First-principles data

## Y₄GaS₂ (space group Cmcm)
DFT-r2SCAN results
highest magnetic moment on any atom: 0.02 Bohr magnetons
saturation magnetization: 0.01 T
modulus of the electron spin polarization P(E_F): 3 %

## Sr₃VO₆ (space group Cm)
DFT-HSE06 results
highest magnetic moment on any atom: 0.49 Bohr magnetons
saturation magnetization: 0.00 T
energy of the lowest non-ferromagnetic order relative to the ferromagnetic state: -5 meV per magnetic atom